First-principles data

According to PBEsol, Cs₃ReO₄ (space group #121) has a θ_D from the mean sound velocity of 161.8 K.